{"compound": "Y6Au5", "space_group": "Immm", "method": "DFT-r2SCAN", "reflectivity (450 nm) [%]": 30, "reflectivity (550 nm) [%]": 52, "reflectivity (633 nm) [%]": 58, "reflectivity (650 nm) [%]": 60}